Computed values

LaZn$_2$InAs (P4/nmm, No. 129) | DFT (PBE) | average volume per atom 22.4 Å³ per atom
TiNiSi$_2$ (Pmmn, No. 59) | DFT (PBEsol) | average volume per atom 13.1 Å³ per atom